Calculated properties

Crystal, System, Method, Remark, Energy to remove a neutral SiF₂ fragment to infinity without any relaxation [eV]
initially clean Si(100)-p(2×2) (asymmetric dimers) with 5.1 HF/nm² added, "recoil ejection of SiF2 from the surface, 1.18 nm² cell, 0 K, initial velocity along the outward normal given to the whole SiF₂ unit, which is anchored by 2 Si-Si bonds and whose Si sits 1.37 Å below the top atom", RPBE on r2SCAN geometries, the same calculation in r2SCAN missed its lab check on differences between elements' cohesive energies, 2.77